transition-state theory on rev-vdW-DF2//r2SCAN+rVV10 gives H2 adsorbed on methylated amorphous SiO2 (a model of SiOCH), with 2.8 Si-CH3 and 1.4 OH per nm², carrying the product of O-H* + MoCl5 → O-MoCl4* + HCl (1.45 nm² cell, gas at 10 Pa) (remark: not checked against measurements; one patch of a glass that a learned potential made; the reference surface relaxed to a lower form; the slab may have a lower form) a log10 of the equilibrium fractional coverage by the intact molecule, ignoring reactions (250 °C) of -7.1.

r2SCAN+rVV10 gives Nb ad-cluster of 4 atoms on Ru(0001) (most stable configuration found, no reaction with the surface) (remark: this method missed its lab check) a binding energy per atom against isolated adatoms (positive if bound) of -0.16 eV, an energy to detach one atom as an isolated adatom of -0.35 eV, an energy per atom relative to the bulk metal of 0.06 eV, a binding energy per atom against free atoms (positive if bound) of 6.70 eV and an energy to split into adsorbed clusters of 2 and 2 atoms of -0.25 eV.

ωB97M-V//ωB97X-D3(BJ) gives the gas-phase reaction MoF6 + SiH3NHSiH3 → Mo(N(SiH3)2)F5 + HF (second reactant: a molecular model of an imide bridge; surface modeled: silicon nitride) a Eckart tunneling factor at the highest transition state (100 °C) of 1.1, a Eckart tunneling factor at the highest transition state (200 °C) of 1.1, a Eckart tunneling factor at the highest transition state (300 °C) of 1 and a Eckart tunneling factor at the highest transition state (400 °C) of 1.

r2SCAN+rVV10 gives the added Co atom (originally bonded to 3 Co) carrying 1 tfac (tfac = trifluoroacetylacetonate) on Co(0001) with an adatom (1.31 nm² cell) a Bader charge of the Co atom of 0.60 e, a total Bader charge of the ligands of -1.51 e, an outward displacement of the Co atom of 0.07 Å, a length of the Co atom's shortest bond to the surface of 2.30 Å and a number of the Co atom's remaining bonds to the surface of 4.

r2SCAN+rVV10 gives one Pd atom on free-standing monolayer h-BN with a single B vacancy, at 6% biaxial tension (adatom at its binding site) (remark: this method missed its lab check) a distance from the sheet's mid-plane of 0.80 Å.

PBE0-D3(BJ)//ωB97X-D3(BJ) predicts that the gas-phase dissociation HfCp2H2 → HfCp2H + H (remark: not checked against measurements) has a bond dissociation energy at 0 K of 3.00 eV.

CCSD(T)//ωB97X-D3(BJ) gives the gas-phase dissociative ionization e⁻ + BaF → Ba + F⁺ + 2 e⁻ (remark: not checked against measurements) a thermochemical threshold energy at 0 K of 23.20 eV.

binary-encounter-Bethe (BEB) theory on Hartree-Fock orbitals with an ωB97M-V threshold predicts that gaseous CdI (name: cadmium monoiodide) (remark: not checked against measurements) has a total electron-impact ionization cross section at 70 eV of 9.86 Å², a total electron-impact ionization cross section at 100 eV of 9.16 Å², a total electron-impact ionization cross section at 200 eV of 6.99 Å², a total electron-impact ionization cross section at 500 eV of 4.08 Å² and a total electron-impact ionization cross section at 1000 eV of 2.49 Å².

PBE0-D3(BJ) on r2SCAN+rVV10 geometries gives one Cl2 molecule in hydrogenated amorphous silicon carbonitride (SiCN:H) with 21% H (modelled as Si46N32C26H28) (at one cell's lowest site, centred 1.77 Å from the nearest atom of the undisturbed glass, closest contact Cl to H 1.93 Å) (remark: not checked against measurements; the glass is a bond-switching model; for the intact gas, which may also react with the glass) a solution energy (from the free gas, negative if bound) of 0.80 eV.

PBE0-D3(BJ) gives the gas-phase reaction IrF6 + NH3 → IrF5(NH2) + HF (remark: not checked against measurements; a ground state's spin is unsure) a reaction enthalpy at 298 K of -71.8 kJ/mol and a reaction entropy at 298 K and 1 bar of 18 J/(mol K).

r2SCAN meta-GGA predicts that C at the Cu(111)/TaN(0001) coincidence interface with N-terminated WC-type TaN (0.66 nm² of interface per solute atom, surface cell ratio 4:3, relative rotation 30°, residual TaN strain -0.6% / -0.6%) (remark: this method missed its lab check; an idealized interface, with no sites tried inside the TaN; the fracture surfaces are metastable) has a Rice-Wang change in the work of separation per solute atom (negative if embrittling) (solute on the TaN fracture surface) of -1.07 eV and a change in the work of separation per area (solute on the TaN fracture surface) of -0.26 J/m².

r2SCAN meta-GGA gives Clᵢ in palladium (Fm-3m) (ground-state configuration, Cl adjacent to 6 Pd) (remark: run without spin, though r2SCAN would give the crystal moments; rough, from a coarse k-mesh) a relaxation volume of 23.2 Å³.

r2SCAN meta-GGA predicts that near-interface oxygen vacancy in a-Al₂O₃/a-In₃GaZn₂O₈ (3-coordinated site (all Al) in a-Al₂O₃, 3.2 Å away from interface 1, E_F at the top of the a-In₃GaZn₂O₈ valence band, μ set by molecular O₂) (remark: one site in one model; not checked against measurements) has a formation energy (charge +1) of 3.96 eV and a formation energy (charge 0) of 5.87 eV.

one-shot HSE06 on r2SCAN+rVV10 orbitals and geometries gives an isolated slab with 6 metal-atom layers built from bulk P42/nmc HfO₂ in the (101) orientation (indexed on a 3.6 × 3.6 × 5.2 Å cell, bare, doped with 1 Al for Hf and 1 interstitial H per 45 Å² cell, dopants in the second cation layer) (remark: not checked against measurements; the doped film is only metastable; the k-mesh can miss a band edge) an ionisation energy (face near the dopants) of 7.69 eV, an ionisation energy (far face) of 7.91 eV, an electron affinity (face near the dopants) of 1.89 eV, an electron affinity (far face) of 2.11 eV and a theoretical band gap (counting any surface states) of 5.8 eV.

HISS predicts that a normal Si-Si bond near the interface between SiO₂ and Si₀.₇₅Ge₀.₂₅(001) strained to the Si lattice constant (1.4 Å into Si₀.₇₅Ge₀.₂₅ from interface no. 1, site having 1 O and 3 Si atoms as bonding partners) (remark: one site in one model; one charge is only metastable; the same calculation in HSE06 missed its lab check) has a transition level above valence band of Si0.75Ge0.25 (+2/0) of -0.73 eV.

transition-state theory with Eckart tunneling on r2SCAN-D4//ωB97X-D3(BJ) gives the gas-phase conversion of MoOCl₄ to MoO(CH₃O)Cl₃ via protonolysis by CH₃OH with release of HCl (remark: the same calculation in ωB97M-V missed its lab check on rates) a log10 of the rate constant in cm³ molecule⁻¹ s⁻¹ (100 °C, high-pressure limit) of -13.3, a log10 of the rate constant in cm³ molecule⁻¹ s⁻¹ (200 °C, high-pressure limit) of -13.5, a log10 of the rate constant in cm³ molecule⁻¹ s⁻¹ (300 °C, high-pressure limit) of -13.5 and a log10 of the rate constant in cm³ molecule⁻¹ s⁻¹ (400 °C, high-pressure limit) of -13.5.

harmonic transition-state theory on rev-vdW-DF2 gives the reaction SiClOCH3* → SiOCH3* + Cl* on Si-terminated TaSi2(10-12) (remark: this method missed its lab check on barriers) a log10 of the forward rate constant in s⁻¹ (200 °C) of 9.2, a log10 of the forward rate constant in s⁻¹ (300 °C) of 10.0, a log10 of the forward rate constant in s⁻¹ (400 °C) of 10.5 and a log10 of the backward rate constant in s⁻¹ (300 °C, per site at unit coverages) of 5.8.

PBEsol at r2SCAN's lattice gives a nearest-neighbor Cl_C–B_C pair in 4H-silicon carbide (4H, q = +2, Cs symmetry) a mean distance from B to 3 Si neighbours (for the defect's B) of 1.892 Å.

r2SCAN meta-GGA predicts that polar orthorhombic (Pca21) HfO2 with Te on 3.12% of the cation sites (stress-free, one quasi-random Hf31TeO64 cell, single domain, axis 1 the long one and 3 along the polarization as counted from fluorite) (remark: not checked against measurements) has an elastic constant C11 of 379 GPa, an elastic constant C22 of 405 GPa, an elastic constant C33 of 399 GPa, an elastic constant C23 of 130 GPa, an elastic constant C13 of 111 GPa and an elastic constant C12 of 146 GPa.

HISS predicts that Cl occupying the oxygen site in amorphous 1:1:4 In-Ga-Zn oxide (where the host O had bonds of 1.84, 1.99, 2.18 and 2.25 Å to Ga, Zn, In and Zn, respectively) (remark: a learned potential made the glass; not checked against measurements; one site in one model) has a reaction energy of filling the O vacancy (negative if favourable) (from ½Cl2, charge 0 when empty and +1 when filled, Fermi level at the conduction band minimum) of -1.88 eV and a reaction energy of filling the O vacancy (negative if favourable) (from ½Cl2, charge +2 when empty and +1 when filled, Fermi level at the conduction band minimum) of -2.83 eV.

CCSD(T)//ωB97X-D3(BJ) predicts that the gas-phase dissociative ionization e⁻ + AlH2Ph → AlHPh + H⁺ + 2 e⁻ (remark: not checked against measurements) has a thermochemical threshold energy at 0 K of 17.24 eV.

ωB97M-V//ωB97X-D3(BJ) predicts that the prereaction complex for gas-phase formation of MoO(N(SiH₃)₂)F₃ and HF from MoOF₄ and SiH₃NHSiH₃ (singlet; second reactant: a molecular model of an imide bridge; surface modeled: silicon nitride) (remark: not checked against measurements) has an enthalpy at 298 K relative to the separated reactants of -63.5 kJ/mol.

PBEsol on HSE06 geometries predicts that Ti on Si's site next to a vacancy of N in beta-Si3N4 (P63/m) (charge -2, spin 1/2, on the N site with 3 Si at a mean 1.74 Å, about Cs symmetry, nucleus: Ti with 3 N at 2.00 to 2.02 Å, part of the defect and with the most spin) (remark: not checked against measurements) has a quadrupole coupling eQVzz/h of ⁴⁷Ti of 47.3 MHz.

CCSD(T)//ωB97X-D3(BJ) gives the reaction AlCl(OH)(g) → Al(OH)(g) + Cl(g) (remark: not checked against measurements) a bond dissociation energy at 0 K of 2.95 eV.

PBEsol + Boltzmann transport with a constant mean free path gives FeB-type YNi (r2SCAN-optimized geometry with lattice parameters b < c < a) (remark: the same calculation in r2SCAN missed its lab check; a component's sign depends on the scattering that is assumed; so anisotropic that a polycrystal's value can lie far from the mean) an ordinary weak-field Hall coefficient at 295 K (negative if electron-like) (field along a) of -0.682 ×10⁻¹⁰ m³/C, an ordinary weak-field Hall coefficient at 295 K (negative if electron-like) (field along b) of -0.798 ×10⁻¹⁰ m³/C, an ordinary weak-field Hall coefficient at 295 K (negative if electron-like) (field along c) of 1.54 ×10⁻¹⁰ m³/C and an ordinary weak-field Hall coefficient at 295 K (negative if electron-like) (averaged over directions) of 0.022 ×10⁻¹⁰ m³/C.

r2SCAN on r2SCAN+rVV10 geometries gives an N atom (bonded to N, and to 3 W of the surface; one of 2 alike) of intact adsorbed N2 on bare W(110) (coverage 0.88 per nm²) a Bader charge of N (ground state) of -0.81 e, a Bader charge of N (with the core hole, counting its charge) of -0.89 e and an adsorbate's gain of Bader electrons with the core hole (which overstates the charge transfer) of 0.91.

scalar-relativistic PBE0 gives an isolated pair of neutral Mg and Hg atoms (lowest electronic state found, head-on collision, by centre-of-mass energy) (remark: not checked against measurements) a distance of closest approach (at 1000 eV) of 0.560 Å and a distance of closest approach (at 3000 eV) of 0.3875 Å.

r2SCAN+rVV10 predicts that antipolar orthorhombic (Pbca) ZrO2 with Ti on 9.38% of the cation sites (stress-free, one quasi-random Zr29Ti3O64 cell) (remark: not checked against measurements) has a shortest edge of the pseudocubic cell of 5.000 Å, a middle edge of the pseudocubic cell of 5.060 Å and a longest edge of the pseudocubic cell of 5.233 Å.

scalar-relativistic r2SCAN predicts that a two-atom system of uncharged P and Tl in free space (positive sign corresponds to δ+ on Tl, lowest electronic state obtained) has a dipole moment (0.25 Å apart) of 0.09 D, a dipole moment (0.3 Å apart) of 4.65 D, a dipole moment (0.35 Å apart) of 5.19 D, a dipole moment (0.4 Å apart) of 2.78 D, a dipole moment (0.45 Å apart) of 1.39 D and a dipole moment (0.5 Å apart) of 1.04 D.

r2SCAN meta-GGA gives a Ga atom (bonded to 4 O; 3.32 Å from the defect) at an O vacancy holding two H (charge +2; as one H on metal and a hydroxyl; the missing O was bonded to 3 In and 1 Zn; nearest metals In at 1.8 Å, Zn at 2.0 Å, In at 2.4 Å, In at 2.6 Å and Ga at 3.5 Å) in non-crystalline InGaZnO₄ (remark: not checked against measurements; a learned potential made the glass; includes a lasting rearrangement of the glass; without the cell's charged background, about 0.2 eV higher per unit of positive charge; with the core hole its sign may differ) an initial-state Ga 1s binding-energy shift (relative to its element's mean in the defect-free film) of 0.01 eV and an initial-state Ga 1s binding-energy shift (relative to the same atom without the defect) of 0.20 eV.

rev-vdW-DF2 gives an adatom of boron on the RuAl(100) surface terminated by aluminum atoms (1.4 boron atoms per square nanometre, energetically most favourable site) a height of B above the clean surface's top atoms of 0.80 Å, a distance from B to the nearest Ru of 2.18 Å, a distance from B to the nearest Al of 2.19 Å and a Bader charge of B of -1.95 e.

r2SCAN + spin-orbit coupling gives Zr₂Ga (I4/mcm) (r²SCAN geometry) a product ρλ of resistivity and mean free path (constant mean free path, along a) of 14.9 ×10⁻¹⁶ Ω m², a product ρλ of resistivity and mean free path (constant mean free path, along c) of 9.22 ×10⁻¹⁶ Ω m² and a product ρλ of resistivity and mean free path (constant mean free path, from the conductivity's mean over directions) of 12.4 ×10⁻¹⁶ Ω m².